AcZr2N3 in Immm, #71 / DFT (r2SCAN) / equilibrium crystal shape (ECS) elongation: 1.09 / flatness of the crystal's equilibrium form: 1.19 / Wulff area ratio A_{hkl}/A_total for the dominant form: 22 % / area-averaged γ of the equilibrium crystal shape (ECS): 1.40 J/m2 / 5 nm particle formation energy: -1.523 eV/atom / sphericity Ψ of the equilibrium particle shape: 0.92
Zr2Tc2C3 (31-1) in C2/m, #12 / RPBE / DFT-RPBE adsorption energy Ead of molecularly adsorbed CO: -1.33 eV